Within HSE, the (110) surface of CrPt₅ (P4/mmm, #123) (d_slab = 7.7 Å) is found to have a work function Φ of 5.20 eV.